Computed values

We ran DFT-r2SCAN on Cr2MnGa [Imm2] and found that its average partial charge on chromium by Bader partitioning is 0.28 e, its average partial charge on manganese by Bader partitioning is 0.02 e and its average partial charge on gallium by Bader partitioning is -0.58 e. When PuPd₂Si₂ [I4/mmm, no. 139] is calculated with DFT-r2SCAN, the average partial charge on plutonium by Bader partitioning is 1.49 e, the average partial charge on palladium by Bader partitioning is -0.74 e and the average partial charge on silicon by Bader partitioning is -0.01 e. When W₃Te₂Se₂S₂ [P3m1, no. 156] is calculated with r2SCAN+rVV10, the average partial charge on tungsten by Bader partitioning is 1.11 e, the average partial charge on tellurium by Bader partitioning is -0.31 e, the average partial charge on selenium by Bader partitioning is -0.59 e and the average partial charge on sulfur by Bader partitioning is -0.77 e. We ran DFT-r2SCAN on Ca₂SiS₈O₂₈ [P2₁/c, no. 14] and found that its average partial charge on calcium by Bader partitioning is 1.75 e, its average partial charge on silicon by Bader partitioning is 3.37 e, its average partial charge on sulfur by Bader partitioning is 4.01 e and its average partial charge on oxygen by Bader partitioning is -1.39 e. When RhZn₃ [I4/mmm, no. 139] is calculated with DFT-r2SCAN, the average partial charge on rhodium by Bader partitioning is -0.70 e and the average partial charge on zinc by Bader partitioning is 0.23 e. We ran DFT-r2SCAN on Mg₆Pt₂Au [Immm, no. 71] and found that its average partial charge on magnesium by Bader partitioning is 1.51 e, its average partial charge on platinum by Bader partitioning is -3.20 e and its average partial charge on gold by Bader partitioning is -2.65 e. We ran r2SCAN+rVV10 on NaY2PaSe6 [R3] and found that its average partial charge on sodium by Bader partitioning is 0.86 e, its average partial charge on yttrium by Bader partitioning is 1.98 e, its average partial charge on protactinium by Bader partitioning is 2.20 e and its average partial charge on selenium by Bader partitioning is -1.17 e. When HfCo₄Al₈ [I4/mmm, no. 139] is calculated with DFT-r2SCAN, the average partial charge on hafnium by Bader partitioning is 1.41 e, the average partial charge on cobalt by Bader partitioning is -2.88 e and the average partial charge on aluminum by Bader partitioning is 1.26 e. When BaCuFeF7 [C2] is calculated with r2SCAN+U, the average partial charge on barium by Bader partitioning is 1.78 e, the average partial charge on copper by Bader partitioning is 1.45 e, the average partial charge on iron by Bader partitioning is 2.13 e and the average partial charge on fluorine by Bader partitioning is -0.77 e. When Th₅GeSb₄ [I4/m, no. 87] is calculated with r2SCAN+rVV10, the average partial charge on thorium by Bader partitioning is 1.72 e, the average partial charge on germanium by Bader partitioning is -1.95 e and the average partial charge on antimony by Bader partitioning is -1.66 e. We ran r2SCAN+U on Rb₂PbPuBr₈ [P2/m, no. 10] and found that its average partial charge on rubidium by Bader partitioning is 0.86 e, its average partial charge on lead by Bader partitioning is 1.24 e, its average partial charge on plutonium by Bader partitioning is 2.12 e and its average partial charge on bromine by Bader partitioning is -0.64 e. When C₁₀H₁₂S₄ [P1̄, no. 2] is calculated with r2SCAN+rVV10, the average partial charge on carbon by Bader partitioning is -0.12 e, the average partial charge on hydrogen by Bader partitioning is 0.04 e and the average partial charge on sulfur by Bader partitioning is 0.17 e. When Ag2Hg2US6 [C2/m] is calculated with r2SCAN+rVV10, the average partial charge on silver by Bader partitioning is 0.51 e, the average partial charge on mercury by Bader partitioning is 0.58 e, the average partial charge on uranium by Bader partitioning is 2.17 e and the average partial charge on sulfur by Bader partitioning is -0.72 e. When Mg₈Al₃ [P1̄, no. 2] is calculated with DFT-r2SCAN, the average partial charge on magnesium by Bader partitioning is 1.35 e and the average partial charge on aluminum by Bader partitioning is -3.61 e. When Y₃Ag₂Al₉ [Immm, no. 71] is calculated with DFT-r2SCAN, the average partial charge on yttrium by Bader partitioning is 1.53 e, the average partial charge on silver by Bader partitioning is -1.81 e and the average partial charge on aluminum by Bader partitioning is -0.11 e. We ran DFT-r2SCAN on Ti₂PdCu₃Al₂ [P4̄m2, no. 115] and found that its average partial charge on titanium by Bader partitioning is 1.39 e, its average partial charge on palladium by Bader partitioning is -1.92 e, its average partial charge on copper by Bader partitioning is -1.17 e and its average partial charge on aluminum by Bader partitioning is 1.32 e. We ran DFT-r2SCAN on Ca4Ag3Ga [P4/mmm] and found that its average partial charge on calcium by Bader partitioning is 1.33 e, its average partial charge on silver by Bader partitioning is -1.30 e and its average partial charge on gallium by Bader partitioning is -1.43 e. When Ag₂CuTe₂S₆ [C2/m, no. 12] is calculated with DFT-r2SCAN, the average partial charge on silver by Bader partitioning is 0.52 e, the average partial charge on copper by Bader partitioning is 0.69 e, the average partial charge on tellurium by Bader partitioning is 1.21 e and the average partial charge on sulfur by Bader partitioning is -0.69 e. When Y₂PtAg [Pmc2₁, no. 26] is calculated with DFT-r2SCAN, the average partial charge on yttrium by Bader partitioning is 1.67 e, the average partial charge on platinum by Bader partitioning is -2.04 e and the average partial charge on silver by Bader partitioning is -1.30 e. When Mg₆AuIn₂ [P6̄2m, no. 189] is calculated with DFT-r2SCAN, the average partial charge on magnesium by Bader partitioning is 1.45 e, the average partial charge on gold by Bader partitioning is -3.62 e and the average partial charge on indium by Bader partitioning is -2.53 e. When La2CoGa2 [C2/m] is calculated with DFT-r2SCAN, the average partial charge on lanthanum by Bader partitioning is 1.14 e, the average partial charge on cobalt by Bader partitioning is -0.53 e and the average partial charge on gallium by Bader partitioning is -0.88 e. When C₁₀H₅Cl₄NS₂ [P2₁, no. 4] is calculated with r2SCAN+rVV10, the average partial charge on carbon by Bader partitioning is 0.09 e, the average partial charge on hydrogen by Bader partitioning is 0.09 e, the average partial charge on nitrogen by Bader partitioning is -1.23 e, the average partial charge on sulfur by Bader partitioning is 0.32 e and the average partial charge on chlorine by Bader partitioning is -0.18 e. When ZrAuGe [Pnma, no. 62] is calculated with DFT-r2SCAN, the average partial charge on zirconium by Bader partitioning is 1.53 e, the average partial charge on gold by Bader partitioning is -1.05 e and the average partial charge on germanium by Bader partitioning is -0.47 e. When K₃(BF₄)F₂ [Cmc2₁, no. 36] is calculated with DFT-r2SCAN, the average partial charge on potassium by Bader partitioning is 0.89 e, the average partial charge on boron by Bader partitioning is 2.52 e and the average partial charge on fluorine by Bader partitioning is -0.87 e. We ran r2SCAN+rVV10 on Ca₂NiRh [R3m, no. 160] and found that its average partial charge on calcium by Bader partitioning is 1.10 e, its average partial charge on nickel by Bader partitioning is -0.73 e and its average partial charge on rhodium by Bader partitioning is -1.47 e. We ran r2SCAN+rVV10 on TlIn₅S₆ [P2₁/m, no. 11] and found that its average partial charge on thallium by Bader partitioning is 0.65 e, its average partial charge on indium by Bader partitioning is 1.06 e and its average partial charge on sulfur by Bader partitioning is -0.99 e. When Tl₂SnTe₅ [I4/mcm, no. 140] is calculated with r2SCAN+rVV10, the average partial charge on thallium by Bader partitioning is 0.50 e, the average partial charge on tin by Bader partitioning is 0.77 e and the average partial charge on tellurium by Bader partitioning is -0.35 e. We ran DFT-r2SCAN on V₅P₂N [Pbam, no. 55] and found that its average partial charge on vanadium by Bader partitioning is 1.01 e, its average partial charge on phosphorus by Bader partitioning is -1.67 e and its average partial charge on nitrogen by Bader partitioning is -1.72 e. We ran DFT-r2SCAN on Ti₃Mo₃Sb₂ [R32, no. 155] and found that its average partial charge on titanium by Bader partitioning is 1.15 e, its average partial charge on molybdenum by Bader partitioning is -0.40 e and its average partial charge on antimony by Bader partitioning is -1.12 e. We ran r2SCAN+rVV10 on Ba₂PdPtBi₄ [Amm2, no. 38] and found that its average partial charge on barium by Bader partitioning is 1.29 e, its average partial charge on palladium by Bader partitioning is -0.67 e, its average partial charge on platinum by Bader partitioning is -1.01 e and its average partial charge on bismuth by Bader partitioning is -0.23 e. When Y₂In₅Ge [Pmmm, no. 47] is calculated with DFT-r2SCAN, the average partial charge on yttrium by Bader partitioning is 1.50 e, the average partial charge on indium by Bader partitioning is -0.41 e and the average partial charge on germanium by Bader partitioning is -0.93 e. When Ba₄Co₂Se₄I₅ [I4/m, no. 87] is calculated with r2SCAN+rVV10, the average partial charge on barium by Bader partitioning is 1.50 e, the average partial charge on cobalt by Bader partitioning is 0.62 e, the average partial charge on selenium by Bader partitioning is -0.87 e and the average partial charge on iodine by Bader partitioning is -0.75 e.